[DFT-PBE] Al3GaAs4 [P-43m] (remark: doubtful): average volume per atom = 23.7 Å^3/atom
[MACE-MPA-0+D3(BJ) (machine-learned potential)] Y2GaSc9N12 [C2/m]: average volume per atom = 11.6 Å^3/atom
[PET-OMat-S+D3(BJ) (machine-learned potential)] tetragonal barium tetrafluorostannate: average volume per atom = 17.5 Å^3/atom
[SevenNet-l3i5 (machine-learned potential)] Sn2Ge4Te3Se3 [Cm]: average volume per atom = 28.0 Å^3/atom